Compound & Space group & Case & Method & Remark & Result \\
\hline
an N vacancy near the interface of Si3N4 on Si(001) & - & 0.3 Å into the amorphous Si3N4 from interface 1 & HSE06 hybrid DFT & one site in one model; a nearby site is lower; a lower state of another sort isn't counted; the carrier is trapped on other atoms nearby; the defect moves or rebonds away from this site; this method missed its lab check & trap energy E_T − E_V for the +1/0 transition, referenced to the Si valence band 0.00 eV \\
α-cristobalite SiO2(101) with 4.9 single silanols per nm² & - & reaction O-H* + ZrCp(NMe2)3 → O-Zr(NMe2)3* + CpH (first ligand exchange), 1.63 nm² cell & r2SCAN+rVV10 & - & Hirshfeld (stockholder) charge of the reacting Zr atom in the transition structure 0.96 e \\
the intermediate in the aqueous cleavage of the Si-O bond of SiF3-OSiH3 (a cluster model of SiO2) by HF & - & no further explicit waters, etchant at 1 mol/L, associative path; at this point: adduct & ωB97M-V/SMD//B3LYP-D4 & - & Si–O(leaving group) Wiberg bond index 0.37; IAO charge on the central Si atom 2.11 e; net atomic charge of the leaving O from IAO population analysis -0.81 e \\
TiSi & Pnma & (100) cleavage, FeB-type, b < c < a, cut at an interlayer spacing of 0.96 Å, symmetric Ti termination & r2SCAN+rVV10 on r2SCAN geometries & not checked against measurements; r2SCAN probably overstates the clean faces' magnetism & Griffith work of fracture after relaxation in a 1×1 in-plane cell (both fracture surfaces together) 5.42 J m-2; unrelaxed cleavage energy (total for both faces) 5.89 J m-2; σ_max of the rigid traction–separation curve (estimated at the r²SCAN peak position) 32.2 GPa \\